Simulation summary

* Y2Ni3 (Cmce): r2SCAN meta-GGA E_form -0.38 eV atom⁻¹